DFT results

* Fe5Co3Pd2 intermetallic in P4/mmm, No. 123, (101) surface plane, 10.8 Å thick layer: r²SCAN workfunction 4.08 eV